Simulation summary

| compound | space group | theory | result |
|---|---|---|---|
| Ba2MgIn3 | Fmmm | r²SCAN | ⟨V_Bader⟩(Ba) 30.6 Å^3; ⟨V_Bader⟩(Mg) 15.5 Å^3; ⟨V_Bader⟩(In) 43.1 Å^3 |
| BaInTe2 | P21/c | r2SCAN+rVV10 | ⟨V_Bader⟩(Ba) 29.9 Å^3; ⟨V_Bader⟩(In) 28.6 Å^3; ⟨V_Bader⟩(Te) 51.3 Å^3 |
| Sr2CuOsO6 | I4/m | r2SCAN+U | ⟨V_Bader⟩(Sr) 15.7 Å^3; ⟨V_Bader⟩(Cu) 8.8 Å^3; ⟨V_Bader⟩(Os) 9.8 Å^3; ⟨V_Bader⟩(O) 12.2 Å^3 |
| Hf2Ir3Si | R-3m | r²SCAN | ⟨V_Bader⟩(Hf) 13.0 Å^3; ⟨V_Bader⟩(Ir) 19.7 Å^3; ⟨V_Bader⟩(Si) 10.5 Å^3 |
| Ba2CaAl2Sb4 | C2/m | r2SCAN+rVV10 | ⟨V_Bader⟩(Ba) 30.0 Å^3; ⟨V_Bader⟩(Ca) 14.8 Å^3; ⟨V_Bader⟩(Al) 11.2 Å^3; ⟨V_Bader⟩(Sb) 48.0 Å^3 |
| Hg2CdTe3 | Cc | r2SCAN+rVV10 | ⟨V_Bader⟩(Hg) 29.9 Å^3; ⟨V_Bader⟩(Cd) 24.8 Å^3; ⟨V_Bader⟩(Te) 41.2 Å^3 |
| Pd12AlBi3 | P4/mmm | r²SCAN | ⟨V_Bader⟩(Pd) 16.7 Å^3; ⟨V_Bader⟩(Al) 7.8 Å^3; ⟨V_Bader⟩(Bi) 18.7 Å^3 |
| Mg2MnSbO6 | P21/m | r2SCAN+U | ⟨V_Bader⟩(Mg) 5.0 Å^3; ⟨V_Bader⟩(Mn) 7.9 Å^3; ⟨V_Bader⟩(Sb) 8.8 Å^3; ⟨V_Bader⟩(O) 12.9 Å^3 |